Calculated properties

crystal	space group	system	functional	result
ordered PbHf₀.₅Zr₀.₅O₃	R3m	neutral hydrogen in an interstitial position (Hᵢ), 30-atom cell, from the pure elements	DFT (PBEsol)	defect formation enthalpy ΔHf 2.32 eV
Ge₂CSi₃N₈	Pm	-	DFT-LDA	electron effective mass 0.60 m₀
MoTiSe2Te2	P3m1	neutral Te-on-Ti antisite, 24-atom cell	r2SCAN+D3(BJ)	average outward relaxation of the first-neighbor shell around the defect 0.244 angstrom; max. displacement of host atoms 0.351 angstrom
Pt2Si	P-62m	-	DFT (r2SCAN)	DOS within ~0.4 eV of EF 0.186 states/eV per atom